Computed values

compound & symmetry & system & functional & remark & result \\
\hline
cadmium selenide CdSe & - & two-dimensional (2D) nanosheet & LDA & - & mean in-plane Young's modulus of the sheet 65.46 N/m \\
CuInO3 & R3m & -2.4% uniaxial strain along [0001], other dimensions held & PBEsol & - & mean distance to the nearest neighbour 1.919 Å; shortest distance from In to its first shell of neighbours 2.139 Å; longest distance from In to its first shell of neighbours 2.207 Å \\
intermetallic CoFeNi$_6$ & Cmmm, orthorhombic & - & PBEsol & - & volume 10.5 Å³ per atom \\
hafnium titanium germanide HfTiGe$_2$ & Pmma, orthorhombic & - & PBEsol & - & lattice constant a 7.549 Å; lattice constant b 3.790 Å; lattice constant c 4.726 Å; density 9.128 g/cm³; mean distance to the nearest neighbour 2.676 Å; shortest distance from Ge to its first shell of neighbours 2.676 Å \\
intermetallic NbV$_4$Mo & F$\bar{4}$3m, cubic & - & PBEsol & - & density 7.596 g/cm³; mean distance to the nearest neighbour 2.617 Å; lattice constant a 7.002 Å; mean distance from the Nb site to its 16 nearest neighbours 2.935 Å \\
scandium indium aluminum nitride ScInAl$_2$N$_4$ & Pm, monoclinic & - & PBE & - & electron effective mass 0.29 electron masses \\
hcp Au & P63/mmc & +0.8% biaxial strain in the (11-20) plane & PBE+D3 & - & lowest optical phonon at the zone centre (negative if imaginary) 25.93 cm⁻¹ \\
Al3GaAs4 & P-43m & +4.5% biaxial strain in the (111) plane & PBEsol+D3(BJ) & doubtful: it includes the strain energy of another functional's geometry & energy relative to the unstrained cell 80.74 meV/atom \\